crystal  symmetry  case  functional  remark  heat of formation [eV atom⁻¹]
F2 In1 Tl1  Amm2  -  hybrid DFT (HSE06)  -  -1.71
Mo3 Se2 Sn1 Te6  P3m1  -  r2SCAN+rVV10  -  -0.26
V2Ga  Cmcm  -  DFT-PBEsol  doubtful: the cells may differ in a second way, such as a distortion that only some of them made, so their differences needn't come from the stated change  -0.21
Co2 Ta1  I4/mmm  -  RPA@PBEsol  doubtful: it includes the strain energy of another functional's geometry  -0.04
Na1 O6 Sc1 Sn2  P4/mmm  -  SevenNet-l3i5+D3(BJ) (machine-learned potential)  -  -1.87
O9 Sr1 Ta7  P4/mmm  -  hybrid DFT (HSE06)  -  -2.36
Cu1 Ga1 Mg2 Se4  Aem2  -  PET-MAD-S 1.6 (machine-learned potential)  -  -0.99
Mo2 Nb1 S8 Zr1  P-6m2  -  r2SCAN+D3(BJ)  -  -1.19
A15 V<sub>3</sub>Pb  -  -  DFT (r2SCAN)  -  0.17
Zr2MoAg  P4/mmm  -  DFT (LDA)  -  -0.13
C1 In1 S1 Sc1  P2/m  -  DFT-PBEsol  -  -0.49
Y2CBrCl  P1  -  r2SCAN+D3(BJ)  -  -1.81
As4 S4 Si3 Sn1  P1  -  r2SCAN+D3(BJ)  doubtful: it includes the strain energy of another functional's geometry  -0.34
Au2 Hg1 Se3 Si1 Te1  Cm  -  PET-MAD-S 1.6 (machine-learned potential)  doubtful: it relaxed to a cell whose proportions differ from the given one's by over 8%  -0.16
Nb5In11  P4mm  -  DFT (r2SCAN)  -  0.03
Co2 Mo3 Ni1 Si3  P3m1  -  PET-OMat-S (machine-learned potential)  -  0.01
SnGe2Si3N8  Cc  -  PET-MAD-S 1.6 (machine-learned potential)  -  -0.64
As1 Bi1 W1  I4/mmm  -  DFT (r2SCAN)  doubtful: it includes the strain energy of another functional's geometry  0.18
S5 Te3 V2 W2  P3m1  -  r2SCAN+D3(BJ)  -  -0.70
Fe3 Mn1 S4  P-42m  -  SevenNet-0 (machine-learned potential)  -  -0.38
Sc2Co2Zn  Immm  -  DFT (LDA)  doubtful: it includes the strain energy of another functional's geometry  -0.40
Ru5 Si4 Ta1  P4/mmm  -  optB88-vdW  doubtful: it includes the strain energy of another functional's geometry  -0.40
Ge1 Hf1 Nb1 Si1  P2<sub>1</sub>/m  -  optB88-vdW  -  -0.49
Au1 Ba4 Cu2  P1  P1-type ordering  hybrid DFT (HSE06)  doubtful: it includes the strain energy of another functional's geometry  -0.16